Calculated properties

crystal, space group, theory, remark, bulk/shear modulus ratio, speed of longitudinal sound waves [km/s], shear wave velocity [km/s], v_m [km/s], Debye temperature T_D [K], minimal lattice thermal conductivity (k_min) [W/(m·K)]
orthorhombic Cu2Si, "Cmmm, No. 65", r2SCAN meta-GGA, "metallic, and in good metals electrons carry most of the heat", 3.29, 5.49, 2.55, 2.88, 375, 1.1
cubic InRh4Se8, "F-43m, No. 216", r2SCAN meta-GGA, "metallic, and in good metals electrons carry most of the heat", 5.11, 3.56, 1.40, 1.59, 167, 0.44
tetragonal iron monoaluminide, "P4/mmm, No. 123", r2SCAN meta-GGA, "metallic, and in good metals electrons carry most of the heat", 1.94, 5.85, 3.23, 3.60, 461, 1.3
orthorhombic PbGa2O4, "Ama2, No. 40", r2SCAN meta-GGA, -, 1.95, 4.18, 2.30, 2.57, 309, 0.80
MoNi12Sn3, P4/mmm, r2SCAN meta-GGA, "metallic, and in good metals electrons carry most of the heat", 2.27, 5.69, 3.00, 3.35, 432, 1.2
tetragonal Ca2RuIr3Si4, "P-4m2, No. 115", r2SCAN meta-GGA, "metallic, and in good metals electrons carry most of the heat", 3.00, 5.18, 2.49, 2.80, 326, 0.86
hexagonal Cu2Au3Zn3, "P-62m, No. 189", r2SCAN meta-GGA, "metallic, and in good metals electrons carry most of the heat", 3.14, 3.85, 1.82, 2.05, 246, 0.68
triclinic CsAuBr6, "P-1, No. 2", r²SCAN+rVV10, -, 2.56, 1.97, 1.00, 1.12, 103, 0.21